DFT results

r2SCAN+rVV10 run on Al3AsO6 (space group P21/m) finished: ΔEf = -2.79 eV/atom